First-principles data

When a sulfur atom occupying a tellurium lattice site (S_Te) in stannite-type Cu2CdSnTe4 (25% S-doped) is calculated with hybrid DFT (HSE06) (remark: doubtful), the computed widest DOS gap near the Fermi level E_F is 0.710 eV.
When the Cu5P2(110) surface in Ibam, no. 72 (film thickness 10.2 Å) is calculated with DFT (r2SCAN), the average nearest-neighbor distance is 2.356 Å, the film thickness measured between the outermost atomic centers is 9.020 Å and the separation of the closest pair of atoms is 2.297 Å.
We ran DFT-PBEsol on SrYAgSTe2 in Cmcm, no. 63 and found that its reciprocal of the direction-averaged inverse hole effective mass is 0.284 m₀, its shear modulus (VRH average) is 29.18 GPa, its Young's modulus (Voigt–Reuss–Hill average) is 73.17 GPa, its Poisson's ratio (Hill) is 0.254 and its longitudinal wave velocity of the polycrystalline aggregate is 3.856 km s⁻¹.
We ran OFR2 on ZrVS4 in Pc, no. 7 (remark: doubtful: it includes the strain energy of another functional's geometry) and found that its formation enthalpy is -1.2 eV/atom.
We ran DFT (LDA) on an indium atom occupying a silicon lattice site (In_Si) in Li4Ca2MgSi2N6 in C2/m, no. 12 (1-in-4 replacement) (remark: doubtful: it includes the strain energy of another functional's geometry) and found that its substitutional energy is 6.3 eV.
When a neutral selenium vacancy (V_Se) (site 2 of 3) in WSe6ICl6 in P-1, no. 2 (28-atom supercell) is calculated with HSE06+D3(BJ) (remark: doubtful: the run may have ended in a false, metastable or unconverged electronic or spin state), the density of states within about 0.4 eV of the Fermi energy is 0.316 states/eV per atom.
We ran r2SCAN0 on Y substituting for In in delafossite CuInO2 in R-3m (1 in 7) and found that its computed widest DOS gap near the Fermi level E_F is 2.941 eV and its computed ε(lowest unoccupied) − ε(highest occupied) is 2.941 eV.
When the dilithium tungstate-IV(100) surface in C2/c, no. 15 (film thickness 9.8 Å) is calculated with sX-LDA, the computed E_g (direct) is 4.968 eV.
We ran DD-r2SCANH on a neutral thorium vacancy (V_Th) in Rb2CaThSe4 in P2/m, no. 10 (32-atom supercell) and found that its computed widest DOS gap near the Fermi level E_F is 1.778 eV, its cell spin magnetic moment is 4 μ_B and its maximum spin magnetic moment on a single atom is 0.518 μ_B.
We ran DFT-PBEsol on Sc5Al3N8 in Pmmm, no. 47 and found that its bulk modulus B_0 is 226 GPa.
When Zr3Rh2PdAlIn2 in Amm2, no. 38 is calculated with SevenNet-l3i5 (machine-learned potential), the bulk modulus B_0 is 98 GPa.
We ran hybrid DFT (HSE06) on HfGeN2O in Cm, no. 8 and found that its computed widest DOS gap near the Fermi level E_F is 3.563 eV and its computed ε(lowest unoccupied) − ε(highest occupied) is 3.563 eV.
When the (100) surface of V5Ru2Fe in I4/mmm (6.2 Å film) is calculated with DFT-PBEsol, the γ_surf is 3.1 J m⁻².
When Sr3IrC3P2N in Pm, no. 6 is calculated with DFT-PBEsol, the computed band gap E_g is 0.2 eV.
We ran DFT-PBEsol on a zinc atom occupying a copper lattice site (Zn_Cu) in TiCu3 in P63/mmc, no. 194 (1-in-18 replacement) and found that its substitutional energy is -0.3 eV.
When a neutral magnesium vacancy (V_Mg) (site 3 of 3) in Mg5Ag4Cu in P4/mmm, no. 123 (vs. pure elements, 40 atoms/cell) is calculated with BEEF-vdW (remark: doubtful: it includes the strain energy of another functional's geometry), the formation energy is 1.4 eV.
When the Ru2Ir2Co(11-20) surface in R3m, no. 160 (film thickness 6.7 Å) is calculated with MACE-MPA-0 (machine-learned potential), the γ_surf is 2.7 J m⁻².
We ran hybrid DFT (HSE06) on a mercury atom occupying a gallium lattice site (Hg_Ga) in Mg2GaSbN4 in Pmn21, no. 31 (1-in-4 replacement) and found that its computed widest DOS gap near the Fermi level E_F is 1.253 eV, its computed ε(lowest unoccupied) − ε(highest occupied) is 0.923 eV, its cell spin magnetic moment is 1 μ_B and its maximum spin magnetic moment on a single atom is 0.433 μ_B.
We ran r2SCAN-L on the TaRh3(0001) surface in R-3m, no. 166 (film thickness 17.7 Å) (remark: doubtful: it includes the strain energy of another functional's geometry) and found that its γ_surf is 2.3 J m⁻².
When BaSr2Y3Ag3In3 in Imm2, no. 44 is calculated with DFT (r2SCAN) (remark: doubtful: it includes the strain energy of another functional's geometry), the SrYAgIn–BaYAgIn mixing energy (F-43m endmembers as reference) is 3.844 meV per atom.
When a bismuth atom occupying a cadmium lattice site (Bi_Cd) in NaTlCdTe2 in C2/m, no. 12 (1-in-6 replacement) is calculated with DFT-PBEsol, the substitutional energy is 1.4 eV.
When the (010) surface of NiBi3 in Pnma (8.2 Å film) is calculated with DFT-PBEsol, the γ_surf is 0.6 J m⁻².
When Mg2RuH4 in Cmcm, no. 63 is calculated with revPBE0, the computed widest DOS gap near the Fermi level E_F is 2.369 eV and the computed ε(lowest unoccupied) − ε(highest occupied) is 2.369 eV.
We ran DFT-PBEsol on the (110) surface of MgScRhPt in F-43m (4.5 Å film) and found that its electron work function is 4.0 eV.